Simulation summary

the reaction CH2C* → CHC* + H* on Si-terminated Mo3Si(110); harmonic transition-state theory on RPBE//rev-vdW-DF2; log10 of the forward rate constant in s⁻¹ at 200 °C: 1.7; log10 of the forward rate constant in s⁻¹ at 300 °C: 3.6; log10 of the forward rate constant in s⁻¹ at 400 °C: 5.1; log10 of the reverse rate constant in s⁻¹ at 300 °C, per site at unit coverages: 10.1
WSi2 [I4/mmm], randomly placed W vacancies, 5.8 per 100 lattice sites, or 17% of the W sites, atoms at rest, averaged over directions; LDA + Kubo-Greenwood on PBEsol geometries (remark: not checked against measurements; the cells have too few levels near the Fermi level for a sure extrapolation; the true value may be far higher, owing to localization; the host has few or slow carriers, so it may be off severalfold); residual resistivity ρ0: 661 μΩ-cm; specific residual resistivity of the defects ρ0/c: 110 μΩ cm per % of sites
the gas-phase dissociation MoCl2I → MoClI + Cl; PBE0-D3(BJ)//ωB97X-D3(BJ) (remark: not checked against measurements); dissociation energy at 0 K: 3.91 eV
underdense amorphous InGaZnO4 of density 5.53 g/cm³, Ga atom (bonded to 5 O at 1.86 to 2.13 Å), melt-quench model no. 3, without defects; r²SCAN with semicore states (remark: such values missed their lab check; a learned potential made the glass); C_Q(⁷¹Ga): 17.0 MHz
amorphous Si3N4 with surface densities of 4.3 NH2 and 4.3 NH per nm², reaction Mo(CO)6 → MoC6O6(NH2)* (in which the surface's Si-N bond parts, with what it took from the surface in brackets) at a full inhibitor layer of acetic acid (bound by AcOH + NH2* → C2H3O2* + NH3; 4.3 per nm²), lateral cell area 1.16 nm², under 10 Pa of gas; transition-state theory on HSE06-D3(BJ)//r²SCAN+rVV10 (remark: not checked against measurements; its edge-sharing tetrahedra may be unusually reactive; one patch of a glass that a learned potential made; the slab has a lower form; with estimated vibrations); log₁₀ of the net reaction rate per surface site (s⁻¹) at 150 °C, side reactions ignored: -13.7; log₁₀ of the net reaction rate per surface site (s⁻¹) at 250 °C, side reactions ignored: -11.1; log₁₀ of the net reaction rate per surface site (s⁻¹) at 350 °C, side reactions ignored: -9.5
α-cristobalite SiO2(101) with 4.9 single silanols per nm², reaction O-HfBr3* + H2S → O-HfBr2(SH)* + HBr (co-reactant's ligand exchange; following O-H* + HfBr4 → O-HfBr3* + HBr; the grafted Hf is bonded to one O and one OH of the surface), 1.63 nm² cell; r²SCAN+rVV10; d(H–Br) at the TS (bond formed): 1.62 angstrom; d(Hf–S) at the TS (bond formed): 2.56 angstrom; transition-state interatomic distance of the S–H bond broken in the reaction: 1.74 angstrom; transition-state interatomic distance of the Hf–Br bond broken in the reaction: 3.67 angstrom; lower bound on the imaginary frequency of the transition state: 68 cm-1
Ge–Si bond cleavage in GeH(GeH3)(SiH3)-SiH3 (a cluster model of SiGe) by OH⁻ in aqueous solution, 3 extra explicit H2O, [etchant] = 1 M, direct route, no adduct; r²SCAN-D4/SMD//B3LYP-D4 (remark: this method missed its lab check; the change with temperature is unreliable; ωB97M-V's barriers for Ge and SiGe are far above those from measured etch rates); common logarithm of the transition-state theory (TST) rate per bond per second in 1 molar etchant at 80 °C: -8.3
reaction Ti(CH3NCH2)* → Ti* + CH3NCH2* on Si-terminated TiSi(210) (axes b < c < a); harmonic transition-state theory on optB88-vdW//rev-vdW-DF2 (remark: the same calculation in rev-vdW-DF2 missed its lab check on barriers); log10 of the forward rate constant in s⁻¹ at 200 °C: 0.2; log10 of the forward rate constant in s⁻¹ at 300 °C: 2.5; log10 of the forward rate constant in s⁻¹ at 400 °C: 4.1; log10 of the reverse rate constant in s⁻¹ at 300 °C, per site at unit coverages: 9.8